CuSn3Zn2O6 (space group Cmm2) by vdW-DF-cx (remark: doubtful: it includes the strain energy of another functional's geometry) → formation energy -1.1 eV per atom
Ta$_{2}$Mo$_{3}$ (space group I4/mmm) by r2SCAN+SOC → formation energy -0.2 eV per atom
MnSn (space group C2/m) by PBEsol → formation energy 0.0 eV per atom
Al$_{4}$GeO$_{4}$ (space group Cmc2$_{1}$) by LDA (remark: doubtful: it includes the strain energy of another functional's geometry) → formation energy -2.4 eV per atom
Hf3Ti3Ni4Zn2 (space group I4/mmm), I4/mmm order with 100% unlike pairs by r2SCAN → formation energy -0.3 eV per atom
Ag6BiSbS4Se4 (space group P1) by PBEsol → formation energy -0.1 eV per atom
In$_{2}$PSb (space group P$\bar{4}$m2) by LDA → formation energy 0.1 eV per atom
ZrTa$_{2}$W$_{8}$ (space group C2/m) by r2SCAN+SOC (remark: doubtful: it includes the strain energy of another functional's geometry) → formation energy 0.0 eV per atom